First-principles data

oxygen interstitial (O_i) in a-In-Ga-Zn-O with In:Ga:Zn = 1:1:4, mean value over the sites; HISS + transition-state theory with r²SCAN prefactors (remark: a learned potential made the glass; not checked against measurements; it may sooner change its charge at most sites; a lower hop is often missed); log10 of the O-O bond-switching rate per second to another O pair over the lowest barrier, charge 0, T = 100 °C -10.0; log10 of the O-O bond-switching rate per second to another O pair over the lowest barrier, charge 0, T = 250 °C -3.4; log10 of the O-O bond-switching rate per second to another O pair over the lowest barrier, charge 0, T = 400 °C 0.4
an O vacancy holding one H in amorphous Sn-Zn oxide (Sn:Zn = 2:1), mean over sites; HSE06 (relaxed in HSE06) + transition-state theory with r²SCAN prefactors (remark: a learned potential made the glass; not checked against measurements; in r2SCAN it would probably ionise first at some sites); log10 of the rate in Hz at 100 °C for the lowest-barrier hop that takes H off a metal and into a hydroxyl, charge +1 -0.3; log10 of the rate in Hz at 250 °C for the lowest-barrier hop that takes H off a metal and into a hydroxyl, charge +1 3.6; log10 of the rate in Hz at 400 °C for the lowest-barrier hop that takes H off a metal and into a hydroxyl, charge +1 5.8